Simulation summary

hexagonal close-packed elemental ruthenium, sheared by +3.38% between the [1-100] and [0001] axes by GFN1-xTB (tight binding) => strain energy 6.963 meV per atom, shear stress τ 4.504 GPa
Ca2MgNi4Al3 (space group P-4m2), +1.6% uniaxial strain along [001], other dimensions held by PET-OMAD-S (machine-learned potential) => strain energy 1.400 meV per atom, uniaxial stress (tension positive) 1.649 GPa
θ-aluminium oxide (space group C2/m, no. 12), +2.4% strain applied along the [100] axis by rigid-ion Morse (force field) => strain energy 2.357 meV per atom, uniaxial stress (tension positive) 3.658 GPa
orthorhombic BaHfS<sub>4</sub>Sr (space group Cmmm, no. 65), +1% (001) biaxial strain by r²SCAN+SOC => strain energy 1.804 meV per atom, ⟨σ<sub>∥</sub>⟩ (tension positive) 1.066 GPa
trigonal AsHgSb (space group P3m1, no. 156), +2% (0001) biaxial strain by r2SCAN meta-GGA => strain energy 2.598 meV per atom, ⟨σ<sub>∥</sub>⟩ (tension positive) 0.500 GPa
cubic silver tetracyanoborate (space group P-43m, no. 215), +1.6% [001] uniaxial strain, lateral dimensions fixed by MACE-MPA-0 (machine-learned potential) => strain energy 0.602 meV per atom, uniaxial stress (tension positive) 0.633 GPa
K4Cd4As2BiSb (space group I4mm), -3.6% biaxial strain in the (110) plane by AM05 => strain energy 14.95 meV per atom, ⟨σ<sub>∥</sub>⟩ (tension positive) -2.389 GPa
orthorhombic Ge<sub>6</sub>MoTi<sub>2</sub> (space group C222, no. 21), -0.5% (001) biaxial strain by SevenNet-l3i5 (machine-learned potential) => strain energy 0.610 meV per atom, ⟨σ<sub>∥</sub>⟩ (tension positive) -1.235 GPa
cubic Mg<sub>6</sub>O<sub>8</sub>Sn (space group Fm-3m, no. 225), +1.5% (001) biaxial strain by r2SCAN meta-GGA => strain energy 3.354 meV per atom, ⟨σ<sub>∥</sub>⟩ (tension positive) 3.658 GPa
trigonal Cr<sub>2</sub>N<sub>4</sub>NbW (space group P3m1, no. 156), -0.8% (0001) biaxial strain by r2SCAN meta-GGA (remark: doubtful) => strain energy 2.557 meV per atom
Ga5Al2P4Sb3 (space group R3m), +2.4% biaxial strain in the (10-10) plane by r2SCAN meta-GGA => strain energy 11.56 meV per atom, ⟨σ<sub>∥</sub>⟩ (tension positive) 3.239 GPa
trigonal Ge<sub>12</sub>PbSn<sub>3</sub> (space group P3m1, no. 156), +1% [11-20] uniaxial strain, lateral dimensions fixed by optPBE-vdW (remark: doubtful: the cell's symmetry or starting geometry may have kept it from a lower structure) => strain energy 0.494 meV per atom, uniaxial stress (tension positive) 0.741 GPa